DFT results

Task: estimate the HSE06@PBE result for the (100) surface of BSbO4 (space group I-4) (4.8 Å film).
Answer: calculated lowest direct bandgap 5.381 eV